Calculated properties

With DFT-r2SCAN, we obtain for O vacancy in the vicinity of the a-Al2O3/a-HfO2 interface (layer: amorphous HfO2, distance from interface 2: 3.0 Å, bonded atoms: 2 Hf) (remark: one site in one model; the same calculation in HSE06 missed its lab check) a Fermi level above the amorphous HfO2 VBM at which charge states +1 and 0 have equal formation energy of 3.49 eV.

With HISS, we obtain for defect complex of an oxygen vacancy and an added hydrogen atom near the a-HfO2/a-SiO2 heterointerface (0.3 Å into the a-HfO2 from interface 1) (remark: one site in one model; a metastable level in HSE06; its depth differs with its charge; the same calculation in HSE06 missed its lab check) a Fermi level above the amorphous HfO2 VBM at which charge states 0 and -1 have equal formation energy of 3.81 eV.